(210)-oriented orthorhombic MnNbP surface in #62, outermost layer P, subsurface Nb | r2SCAN | on-site magnetic moment μ of the outermost Mn atoms: 3.13 μB
(111)-oriented cubic SnMnCo2 surface in #225, outermost layer a half layer of Mn, subsurface Co | r2SCAN | on-site magnetic moment μ of the outermost Mn atoms: 3.83 μB | on-site magnetic moment μ of the outermost Co atoms: 1.52 μB
(110)-oriented B2 ZnMn surface in #221, outermost layer ZnMn, subsurface ZnMn | r2SCAN | on-site magnetic moment μ of the outermost Mn atoms: 4.02 μB
(20-1)-oriented monoclinic PtSr2SbO6 surface in #12, outermost layer a half layer of O, subsurface a half layer of Sb, a half layer of O and Sr | r2SCAN | on-site magnetic moment μ of the outermost Pt atoms: 0.35 μB
(110)-oriented tetragonal Mn2CaSr3O8 surface in #99, outermost layer a half layer of O, subsurface Sr3CaMn2O4 | r2SCAN+U | on-site magnetic moment μ of the outermost Mn atoms: 2.39 μB
(111)-oriented brannerite-type V2CuO6 surface in #12, outermost layer O, subsurface 2 O | r2SCAN | on-site magnetic moment μ of the outermost Cu atoms: 0.65 μB
SmCrB4 in Pbam, (010) surface, ending in 2 B over Sm | r2SCAN (remark: 4f moments left out) | on-site magnetic moment μ of the outermost Cr atoms: 1.52 μB
Sr2Mn2SnO8 in C2/m, (100) surface, ending in Sr over 4 O | r2SCAN+U | on-site magnetic moment μ of the outermost Mn atoms: 2.65 μB
YRu3Si2 in P6/mmm, (11-21) surface, ending in half a plane of Ru over YRu2Si2 | r2SCAN | on-site magnetic moment μ of the outermost Ru atoms: 0.94 μB
(114)-oriented tetragonal Mn3Sr2As2O2 surface in #139, outermost layer a half layer of Mn, subsurface SrAs | r2SCAN | on-site magnetic moment μ of the outermost Mn atoms: 3.85 μB
(103)-oriented K2NiF4-type NiLa2O4 surface, outermost layer a half layer of O, subsurface O and La | r2SCAN+U | on-site magnetic moment μ of the outermost Ni atoms: 1.54 μB
(101)-oriented Th2S3-type Ti2O3 surface, outermost layer O, subsurface O and TiO | r2SCAN+U | on-site magnetic moment μ of the outermost Ti atoms: 0.40 μB
(001)-oriented monoclinic CrCaF5 surface in #15, outermost layer a half layer of CaF, subsurface F | r2SCAN+U | on-site magnetic moment μ of the outermost Cr atoms: 2.30 μB
(100)-oriented tetragonal VSiO9P2 surface in #130, outermost layer a half layer of O, subsurface P, a half layer of O, O, O, VSiO, O, O, 2 O, P, P, 2 O and O | r2SCAN+U | on-site magnetic moment μ of the outermost V atoms: 0.72 μB
(001)-oriented tetragonal Fe2SrAs2 surface in #139, outermost layer a half layer of Sr, subsurface As | r2SCAN | on-site magnetic moment μ of the outermost Fe atoms: 2.89 μB
(10-10)-oriented hexagonal NiMn3 surface in #194, outermost layer MnNi, subsurface 2 Mn | r2SCAN | on-site magnetic moment μ of the outermost Ni atoms: 0.59 μB | on-site magnetic moment μ of the outermost Mn atoms: 4.07 μB
(001)-oriented tetragonal Mn2USi2 surface in #139, outermost layer a half layer of U, subsurface Si | r2SCAN | on-site magnetic moment μ of the outermost U atoms: 2.51 μB
(10-14)-oriented rhombohedral MgMnC2O6 surface in #148, outermost layer O, subsurface O and MgMnC2O2 | r2SCAN+U | on-site magnetic moment μ of the outermost Mn atoms: 4.22 μB
(111)-oriented L21 AlMnCo2 surface, outermost layer a half layer of Mn, subsurface Co | r2SCAN | on-site magnetic moment μ of the outermost Mn atoms: 3.79 μB | on-site magnetic moment μ of the outermost Co atoms: 1.54 μB
(101)-oriented tetragonal TiMgSc2 surface in #123, outermost layer a half layer of Ti, subsurface Sc | r2SCAN | on-site magnetic moment μ of the outermost Ti atoms: 1.48 μB
(100)-oriented tetragonal AuTi surface in #123, outermost layer a half layer of Au, subsurface Ti | r2SCAN | on-site magnetic moment μ of the outermost Ti atoms: 1.10 μB
(101)-oriented tetragonal RuUSb2 surface in #129, outermost layer Sb, subsurface RuSb | r2SCAN | on-site magnetic moment μ of the outermost U atoms: 2.37 μB
(101)-oriented tetragonal Ir4Fe surface in #87, outermost layer a half layer of Fe, subsurface Ir | r2SCAN | on-site magnetic moment μ of the outermost Fe atoms: 3.34 μB
(10-12)-oriented trigonal NiMgBaF6 surface in #163, outermost layer 4 F, subsurface MgNi | r2SCAN+U | on-site magnetic moment μ of the outermost Ni atoms: 1.71 μB